Calculated properties

According to GGA-PBEsol, a (100)-oriented In5P2As2Sb surface in I-4m2 (6.5 Å film) has an EA of 4.6 eV.